WC-type ZrTe / r²SCAN+D4 / αV KT (r2SCAN, 300 K) 2.51 MPa/K
SrS3 (P-421m, No. 113) / DFT (r2SCAN) / αV KT (r2SCAN, 300 K) 2.87 MPa/K / adiabatic compression heating coefficient at 300 K calculated with the r²SCAN functional 12.5 K/GPa
Zn5Al (Cmmm) / DFT (r2SCAN) / αV KT (r2SCAN, 300 K) 7.02 MPa/K
AlGe3Si6 (I-4m2, No. 119) / DFT (r2SCAN) / αV KT (r2SCAN, 300 K) 0.83 MPa/K
ZrMoP (P-62m, No. 189) / DFT (r2SCAN) / αV KT (r2SCAN, 300 K) 4.13 MPa/K
fluorite-type NbH2 / DFT (r2SCAN) / αV KT (r2SCAN, 300 K) 2.92 MPa/K
Mg3Pd2AuH3 (Pmmm, No. 47) / DFT (r2SCAN) / αV KT (r2SCAN, 300 K) 5.93 MPa/K
Na2ZnSnS4 (I-42m) / r²SCAN+rVV10 / αV KT (r2SCAN, 300 K) 3.01 MPa/K / adiabatic compression heating coefficient at 300 K calculated with r²SCAN including dispersion 14.0 K/GPa
antifluorite Ca2Si / DFT (r2SCAN) / αV KT (r2SCAN, 300 K) 1.55 MPa/K
Ti2BC (P-3m1, No. 164) / DFT (r2SCAN) / αV KT (r2SCAN, 300 K) 2.65 MPa/K
BaBiO2Cl (Cmcm, No. 63) / DFT (r2SCAN) / αV KT (r2SCAN, 300 K) 2.25 MPa/K / adiabatic compression heating coefficient at 300 K calculated with the r²SCAN functional 10.8 K/GPa
rock-salt ZrC / DFT (r2SCAN) / αV KT (r2SCAN, 300 K) 3.96 MPa/K